DFT results

V2TiZr2N5 (space group #160), +0.75% uniaxial deformation along [0001] / DFT-r2SCAN / calculated band gap: 0.0 eV
SrCaAg4Ge2S8 (space group #16) / DFT-HSE06 / a-axis lattice constant: 6.824 angstrom / unit cell dimension b: 7.066 angstrom / cell parameter along the c axis: 7.443 angstrom / density: 4.446 g/cm3 / average nearest-neighbor distance: 2.390 angstrom
Ni2AgCu2In (space group #187) / SevenNet-l3i5 (machine-learned potential) / single-crystal elastic constant C11: 93.36 GPa / single-crystal elastic constant C12: 194.8 GPa / single-crystal elastic constant C13: 54.96 GPa / single-crystal elastic constant C33: 239.6 GPa / single-crystal elastic constant C44: 12.41 GPa
ScCo2Sn (space group P4/mmm), P4/mmm order with 33% unlike pairs / HSE12s / calculated band gap: 0.0 eV